Simulation summary

Task: estimate the r2SCAN meta-GGA result for an In atom (bonded to 5 O; 3.56 Å from the defect) at an O vacancy holding two H (charge 0; as two H on metals; the missing O was bonded to 1 In, 1 Ga and 1 Zn; nearest metals Ga at 2.0 Å, Zn at 2.2 Å, In at 2.2 Å, Ga at 3.0 Å and Zn at 3.7 Å) in amorphous InGaZnO4 of low density (4.75 g/cm³) (remark: not checked against measurements; a learned potential made the glass; with the core hole its sign may differ).
Answer: initial-state ΔBE(In 1s) vs. the In mean in the defect-free film 0.22 eV and initial-state indium 1s core-electron binding energy minus that of the same atom without the defect 0.03 eV